Within DFT-HSE06, Ni4Cu5(110) (#139) (t_film = 10.5 Å) (remark: doubtful: the cells may be in different spin or electronic states, so their differences needn't come from the stated change) is found to have a total magnetic moment per atom of 0.41 μ_B/atom.

The (110) surface of Ta5Pd (P4/mmm) (9.3 Å film) was studied in DFT (LDA), where its workfunction equals 4.50 eV.

Within DFT-HSE06, ordered Mg0.5Zn0.5O(100) (#129) (t_film = 7.5 Å) is found to have a nearest-neighbor distance averaged over all atoms of 2.040 angstrom, a geometric slab thickness excluding atomic radii of 5.952 angstrom and a shortest interatomic contact of 1.983 angstrom.

A vanadium substitutional on Ti (next to 8 Rh and 4 Ti) in Ti3IrRh2 (#123) (site fraction 1/12) was studied in v2-sregTM (remark: doubtful), where its total magnetic moment per cell equals 1.688 μ_B.

A neutral Na-on-Li antisite in NaLiH2S2 (C2) (24-atom cell) was studied in HISS, where its theoretical maximum gap around the Fermi energy equals 4.995 eV and its theoretical E_gap (HOMO-LUMO) equals 4.995 eV.

Within DFT (LDA), a neutral Al vacancy defect (next to 6 Al, 2 Au and 6 Pd) in Pd5AuAl6 (#10) (supercell size: 24 atoms, reference: pure elements) (remark: doubtful: it includes the strain energy of another functional's geometry) is found to have a formation energy E_f of 1.89 eV.

MnFe2Ni4Ga (#38) was studied in DFT-r2SCAN, where its volume per atom equals 11.8 Å^3/atom.

Within DFT-HSE06, a Cu substitutional on Mg (site 2 of 3) in BaCa2Mg9 (#12) (site fraction 1/27) is found to have a density of states within about 0.4 eV of the Fermi energy of 0.531 states/eV per atom.

Within r2SCAN+SOC, Zr2TiIr2In3(010) (#38) (t_film = 12.9 Å) is found to have a density of states within about 0.2 eV of the Fermi energy of 0.570 states/eV per atom.

Within PET-OMat-S (machine-learned potential), a Zn substitutional on Cd (site 2 of 2) in Ba2Cd2As3 (#12) (site fraction 1/12) is found to have a substitution energy of 0.03 eV.

PtAgCu2 (#139) was studied in WC (remark: doubtful: it includes the strain energy of another functional's geometry), where its formation energy equals -0.03 eV/atom.

A neutral Ti antisite on the Ga site (next to 4 Ga, 1 Hf and 7 Ti) in HfTi5Ga6 (#71) (supercell size: 36 atoms, reference: pure elements) was studied in r2SCAN+SOC (remark: doubtful: it includes the strain energy of another functional's geometry), where its formation energy E_f equals 1.22 eV.

ZrAuCu(100) (#107) (t_film = 6.8 Å) was studied in DFT-PBEsol, where its theoretical electronic band gap equals 0.00 eV.

Within r2SCAN+D3(BJ), a sheet of Hf2TiSnS8 (#12) (2-layer) is found to have a theoretical electronic band gap of 0.89 eV.

Within DFT-PBEsol, a (100) film of LaTaGe (thickness: approx. 8 Å, indexing: ordered cell, substitution: Y for outermost La) is found to have a density of states within about 0.2 eV of the Fermi energy of 0.940 states/eV per atom.

A neutral Co vacancy defect (next to 12 Co, 3 Mo and 1 Ta) in Ta2MoCo8Ni (#156) (supercell size: 36 atoms, reference: pure elements) was studied in PET-OMat-S (machine-learned potential), where its formation energy E_f equals 1.99 eV.

Within DFT-r2SCAN, Mo2Ru5 (#166) is found to have a density of states within about 0.4 eV of the Fermi energy of 1.090 states/eV per atom.

A Ta substitutional on Zr (12-fold site) in Zr3Cu4Si4 (#12) (site fraction 1/9) was studied in DFT-PBEsol, where its substitution energy equals 1.44 eV.

Within HISS, Rh2PdSi2(101) (#127) (t_film = 10.3 Å) is found to have a density of states within about 0.2 eV of the Fermi energy of 0.284 states/eV per atom.

Within DFT-r2SCAN, Ni3AgSn3(010) (#8) (t_film = 10.2 Å) is found to have a γ_surf of 1.09 J/m².

Within MACE-MPA-0 (machine-learned potential), Ge4Se7O (#1) is found to have a formation energy of -0.37 eV/atom.

KTlSe3 (#36) was studied in TASK, where its CBM effective mass equals 0.35 m₀.

Within DFT-PBEsol, an Au substitutional on Hg in ordered Hg0.25Zn0.75O (#31) (site fraction 1/4) is found to have a total magnetic moment per cell of 0.926 μ_B and a highest spin moment of any atom of 0.227 μ_B.

A sheet of VPtSSe3 (#8) (2-layer) was studied in r2SCAN+D3(BJ) (remark: doubtful), where its conduction band minimum below the vacuum level equals 4.93 eV.

BaPt2AsSb (#11) was studied in DFT-r2SCAN, where its shortest interatomic contact equals 2.555 angstrom.

A S substitutional on N in ordered Ta0.5Nb0.5N (#164) (25% S-doped) was studied in WC, where its density of states within about 0.4 eV of the Fermi energy equals 0.433 states/eV per atom.

Within DFT-HSE06, a Ga substitutional on Si (next to 2 Hf, 2 Mo and 2 Pt) in HfMoPt4Si6 (#6) (site fraction 1/12) is found to have a substitution energy of 0.67 eV.

Within DFT-PBEsol, Sr3PbSb2O (#107) is found to have a formation energy of -1.34 eV/atom.

Within r2SCAN+SOC, Ca substituting for Yb in YbPdCu4 (F-43m) (1 in 4) (remark: doubtful: the average over energy may be far from the value at the Fermi level itself, and can even change the other way) is found to have a density of states within about 0.4 eV of the Fermi energy of 1.424 states/eV per atom.

Pb substituting for Au in CaAuBi (Cmc21) (1 in 8) was studied in DFT-r2SCAN, where its substitution energy equals 2.02 eV.

Within DFT-HSE06, Cs2NH5 (#8) is found to have a formation energy of -0.26 eV/atom.

A S substitutional on Se (next to 1 Hf and 2 Sn) in Hf2ZrSn2Se10 (#2) (site fraction 1/20) was studied in PET-OMat-S (machine-learned potential) (remark: doubtful: it includes the strain energy of another functional's geometry), where its substitution energy equals -0.11 eV.